DFT results

HSE06 gives Be2GeSiP4 (I-4) a V/N of 17.0 A^3/atom.